{"formula": "WMoSe4", "sg": "P-3m1", "case": "at 3 GPa", "xc": "GFN1-xTB (tight binding)", "electron band mass [m_e]": 0.80}
{"formula": "half-Heusler BiNiY", "case": "+3% biaxial strain in the (001) plane", "xc": "DFT (PBEsol)", "remark": "without LO-TO splitting", "highest-frequency Γ mode without LO–TO splitting [cm-1]": 180}